| compound | system | theory | remark | result |
|---|---|---|---|---|
| SiO2(101) (α-cristobalite, 4.9 single silanols/nm²) | band of the O-H stretch of hydrogen-bonded OH bonded to Si (one mode per cell) at the reacting site after the step In-O-H* + HfCl4 → In-O-HfCl3* + HCl (earlier: InMe3 binds at O-H and loses Me as CH4, then H2O replaces the grafted group's Me with OH, releasing CH4 (twice)), 1.6 nm² cell | r2SCAN+rVV10 | not checked against measurements; the product may have lower forms | infrared intensity (per cell, field normal to the surface) 400 km/mol |
| otherwise H-terminated Si(111) | band of the Si-H stretch of SiH bonded to three Si (one mode per cell) at the reacting site after the step SiH2Cl2(g) → SiH2Cl* + Cl* (at two neighbouring top atoms (bare Si and bare Si)), 1.2 nm² cell | DFT-PBEsol | not checked against measurements; the product may have lower forms; rough, from few k-points | infrared intensity (per cell, summed over both in-plane directions) 1.0 km/mol |